A neutral vacancy on the iodine sublattice in a sheet of CuI (periodic cell with 36 atoms) was studied in DFT (LDA), where its WF equals 5.19 eV.